We ran GGA-PBE on Pb2Si2CGe3 (Pmm2, no. 25) and found that its formation energy per atom is 0.38 eV per atom.

When A15 AuNb3 is calculated with vdW-DF-cx (remark: doubtful: it includes the strain energy of another functional's geometry), the formation energy per atom is -0.09 eV per atom.